crystal & space group & case & functional & remark & result & experiment \\
\hline
orthorhombic Sc$_6$Ir$_3$CuAg$_2$ & Immm, no. 71 & - & HSE & - & density of states N(E) averaged over approximately E$_F$ ± 0.4 eV 0.466 states/eV per atom; mixing energy relative to Sc$_2$IrCu and Sc$_2$IrAg in the Fm$\bar{3}$m structure 0.502 meV atom⁻¹ & - \\
monoclinic Ti$_{10}$CdIn & C2/m, no. 12 & [100] axis strained uniaxially by -3% & LDA & - & density of states N(E) averaged over approximately E$_F$ ± 0.4 eV 1.316 states/eV per atom; ΔE vs. the undeformed cell 2.265 meV atom⁻¹; σ (uniaxial, tension positive) -1.304 GPa & - \\
monoclinic La$_2$Fe$_2$AlSiC & Cm, no. 8 & - & HSE & - & density of states N(E) averaged over approximately E$_F$ ± 0.4 eV 0.265 states/eV per atom; shear modulus (VRH average) 53.01 GPa; Young's modulus (Voigt–Reuss–Hill average) 132.1 GPa; frequency of the highest optical mode at Γ in the computed cell 819.3 cm-1; mixing energy relative to La$_2$Fe$_2$Al$_2$C and La$_2$Fe$_2$Si$_2$C in the C2/m structure -13.88 meV atom⁻¹; Poisson's ratio ν$_H$ in the Hill approximation 0.246 & - \\
C16 NiZr2 & I4/mcm & - & GGA-PBEsol & - & density of states N(E) averaged over approximately E$_F$ ± 0.4 eV 1.104 states/eV per atom; frequency of the highest optical mode at Γ in the computed cell 225.6 cm-1 & - \\
tetragonal Rh$_5$Au$_4$ & I4/mmm, no. 139 & - & GGA-PBEsol & - & density of states N(E) averaged over approximately E$_F$ ± 0.4 eV 1.525 states/eV per atom; frequency of the highest optical mode at Γ in the computed cell 206.3 cm-1 & - \\
hexagonal ordered SrCo$_3$Al$_{1.5}$Ga$_{0.5}$ & P$\bar{6}$m2, no. 187 & - & r²SCAN & - & density of states N(E) averaged over approximately E$_F$ ± 0.4 eV 0.530 states/eV per atom; spin polarization ratio near the Fermi energy -38.87 %; frequency of the highest optical mode at Γ in the computed cell 373.4 cm-1; largest atomic spin magnetic moment 1.474 μB; mixing energy relative to SrCo$_3$Ga$_2$ and SrCo$_3$Al$_2$ in the P6/mmm structure 1.517 meV atom⁻¹ & - \\
monoclinic Ti$_2$Ge$_2$O$_7$ & C2/m, no. 12 & at the lattice parameters of Ti$_2$Si$_2$O$_7$ & LDA & - & density of states N(E) averaged over approximately E$_F$ ± 0.4 eV 0.504 states/eV per atom; spin polarization ratio near the Fermi energy 71.55 %; largest atomic spin magnetic moment 0.824 μB & - \\
orthorhombic Sc$_6$Zn$_2$HgAl$_3$ & Cmmm, no. 65 & - & r²SCAN+SOC & - & density of states N(E) averaged over approximately E$_F$ ± 0.4 eV 0.587 states/eV per atom & - \\
Sr2LaFe3O9 & P-3m1 & - & HSE & - & density of states N(E) averaged over approximately E$_F$ ± 0.4 eV 0.082 states/eV per atom; spin polarization ratio near the Fermi energy 99.99 %; largest atomic spin magnetic moment 3.840 μB & Sr2LaFe3O9 (phase not stated): ordered moment = 2.8 μB (for Fe, Fe5+ site, charge-ordered state, approximate, neutron diffraction) \\
Ga3Al3N4As2 & P3m1 & - & HSE & - & density of states N(E) averaged over approximately E$_F$ ± 0.4 eV 0.081 states/eV per atom & - \\
Mo3SnS7Te & P3m1 & +1% uniaxial strain along [1-100] & GGA-PBEsol & - & density of states N(E) averaged over approximately E$_F$ ± 0.4 eV 0.104 states/eV per atom & - \\
hexagonal ZnTa$_3$B$_8$ & P6/mmm, no. 191 & at the lattice parameters of MgTa$_3$B$_8$ & r²SCAN & - & density of states N(E) averaged over approximately E$_F$ ± 0.4 eV 0.225 states/eV per atom & - \\
orthorhombic BaCo$_2$As$_2$ & Fmmm, no. 69 & - & GGA-PBEsol & doubtful: it relaxed to a cell whose proportions differ from the given one's by over 8% & density of states N(E) averaged over approximately E$_F$ ± 0.4 eV 0.830 states/eV per atom; frequency of the highest optical mode at Γ in the computed cell 307.9 cm-1 & - \\
monoclinic V$_2$CAs$_2$ & C2/m, no. 12 & - & rVV10 & - & density of states N(E) averaged over approximately E$_F$ ± 0.4 eV 0.658 states/eV per atom & - \\
monoclinic VCu$_4$ & C2/m, no. 12 & - & LDA & not the ground state & density of states N(E) averaged over approximately E$_F$ ± 0.4 eV 0.843 states/eV per atom; largest atomic spin magnetic moment 1.003 μB & - \\
orthorhombic Au (gold) & Cmcm, no. 63 & - & GGA-PBEsol & - & density of states N(E) averaged over approximately E$_F$ ± 0.4 eV 0.283 states/eV per atom; frequency of the highest optical mode at Γ in the computed cell 149.6 cm-1 & - \\
rhombohedral TiTa$_3$V$_2$N$_6$ & R32, no. 155 & at the lattice parameters of TiTa$_3$Nb$_2$N$_6$ & HSE & - & density of states N(E) averaged over approximately E$_F$ ± 0.4 eV 0.270 states/eV per atom & - \\
tetragonal Rh$_5$Cd & P4/mmm, no. 123 & - & LDA & - & density of states N(E) averaged over approximately E$_F$ ± 0.4 eV 1.283 states/eV per atom & - \\
tetragonal ordered Sr$_{0.25}$Ca$_{0.75}$RuP & I4mm, no. 107 & - & GGA-PBEsol & - & density of states N(E) averaged over approximately E$_F$ ± 0.4 eV 0.563 states/eV per atom; shear modulus (VRH average) 38.77 GPa; Young's modulus (Voigt–Reuss–Hill average) 89.12 GPa; frequency of the highest optical mode at Γ in the computed cell 382.4 cm-1; Poisson's ratio ν$_H$ in the Hill approximation 0.149; longitudinal sound velocity v$_l$ (polycrystalline) 4.388 km/s & - \\
monoclinic ordered Ba$_{0.5}$Sr$_{0.5}$Au$_2$AgZn$_2$ & C2/m, no. 12 & - & HSE & - & density of states N(E) averaged over approximately E$_F$ ± 0.4 eV 0.314 states/eV per atom & - \\
Fe3Ni3Sb2As & P-6 & - & r²SCAN+rVV10 & not the ground state & density of states N(E) averaged over approximately E$_F$ ± 0.4 eV 0.606 states/eV per atom; spin polarization ratio near the Fermi energy -26.74 %; largest atomic spin magnetic moment 2.885 μB & - \\
trigonal Ga$_5$Al$_3$N$_7$Sb & P3m1, no. 156 & - & HSE & - & density of states N(E) averaged over approximately E$_F$ ± 0.4 eV 0.057 states/eV per atom & - \\
orthorhombic La$_2$CuAuZn$_4$Sn$_2$ & Amm2, no. 38 & - & HSE & - & density of states N(E) averaged over approximately E$_F$ ± 0.4 eV 0.335 states/eV per atom; frequency of the highest optical mode at Γ in the computed cell 217.1 cm-1 & - \\
bcc elemental lithium & - & - & vdW-DF2 & - & density of states N(E) averaged over approximately E$_F$ ± 0.4 eV 0.486 states/eV per atom & - \\